According to optB88-vdW, BiTi6S13Cl [R3] has a cell volume per atom of 23 Å^3/atom. According to DFT (r2SCAN), the (221) surface of Mn2NbGa [Cmcm] has a surface energy of 1.9 J m-2. According to DFT (LDA), ZrRhIr2Au2 [C2/m] has an incompressibility of 249 GPa. At the DFT (r2SCAN) level, Ti2W3N6 [P6_3/mcm] (no spin) shows a cell volume per atom of 10 Å^3/atom. At the r²SCANh level, La8Ta6WSiO32 [P1] shows a computed band gap of 4.3 eV. At the DFT-PBEsol level, Y4Sb3O [P4/nmm] shows an incompressibility of 77 GPa. At the DD-RSH-CAM with spin-orbit coupling level, LiSr2Mg2GaN4 [C2/m] shows a computed band gap of 2.8 eV. At the DFT (r2SCAN) level, the (110) surface of Th2MoO5 [I4/m] shows a surface energy of 1.6 J m-2.